cubic BaPtBr6 [F-43m, #216]; r2SCAN+rVV10; mean electron effective mass 0.42 electron masses